Task: estimate the rev-vdW-DF2//r2SCAN+rVV10 result for the reaction [C2H3O2]* + MoCl5 → Cl* + [C2H3O2]MoCl4* at a full inhibitor layer of acetic acid (bound by AcOH → C2H3O2* + ½ H2; 7.2 per nm²), less one molecule per cell, on clean Pt(111) (1.67 nm² cell) (remark: not checked against measurements; a product has no bond to the surface, and might desorb).
Answer: E(adsorbed products) − E(separated reactants) -1.47 eV